Simulation summary

## alpha-Al2O3 in R-3c, Cl on O's site next to Zn on Al's site, charge +1, spin 1/2, about C1 symmetry, nucleus: Al with 5 O at 1.78 to 2.03 Å and 1 Cl at 2.25 Å, 2.03 Å from the atom with the most spin
HSE06 results
remark: the sign means little, as η is near 1
²⁷Al C$_{Q}$: 5.23 MHz
quadrupolar asymmetry parameter η$_{Q}$: 0.98

## wurtzite AlN in P63mc, Si on Al's site next to Zr on Al's site, charge +1, spin 1/2, about C1 symmetry, nucleus: Al with 4 N at 1.88 to 1.90 Å, 3.28 Å from the atom with the most spin
DD-PBE0 on HSE06 geometries results
²⁷Al C$_{Q}$: -1.79 MHz
atomic spin population (Voronoi partitioning): 0.009 electrons